formula; space group; system; theory; remark; defect formation energy [eV]
CuAgYMg; F-43m; neutral Mg monovacancy, 32-atom cell, from the pure elements; HSE06; doubtful: it includes the strain energy of another functional's geometry; 1.83
Pb7S5SeTe; Imm2; neutral Te-on-Pb antisite (site 7 of 7), 28-atom cell, from the pure elements; SCAN; doubtful: it includes the strain energy of another functional's geometry; 2.21
Pb2SrCs2Se4; C2/m; neutral Se monovacancy (7-fold site), 27-atom cell, from the pure elements; r2SCAN; -; 2.80
Al3Ni2Sc; P6_3/mmc; neutral Al monovacancy (4-fold site), 48-atom cell, from the pure elements; PET-OMat-S (machine-learned potential); -; 1.57
ZnMoN2; P63mc; neutral Mo vacancy, 32-atom cell, from the pure elements; r²SCAN-L; doubtful: it includes the strain energy of another functional's geometry; 6.60
NbTa2Hf3N6; P3m1; neutral Hf monovacancy (site 2 of 3), 48-atom cell, from the pure elements; PET-MAD-S 1.6 (machine-learned potential); -; 2.56
Ca6S5; C2/m; neutral S monovacancy (site 3 of 3), 33-atom cell, S-rich; PBEsol; -; 4.74
Ba3As2P; P-62m; neutral P on the As site, 36-atom cell, from the pure elements; MS-B86bl; doubtful: it includes the strain energy of another functional's geometry; 0.13
Mo14NbTi; Cmmm; neutral Nb on the Mo site (site 3 of 6), 32-atom cell, from the pure elements; r²SCAN-L; doubtful: it includes the strain energy of another functional's geometry; 0.06
PtPdGe; P31m; neutral Pd monovacancy, 27-atom cell, from the pure elements; LDA; doubtful: it includes the strain energy of another functional's geometry; 1.07
Ga2Au2Sb; P6_3/mmc; neutral Sb monovacancy, 30-atom cell, from the pure elements; PET-MAD-S 1.6 (machine-learned potential); -; 0.71
Pd7Ge; Fm-3m; neutral Pd vacancy (next to 12 Pd), 32-atom cell, Pd-rich; vdW-DF2; -; 0.77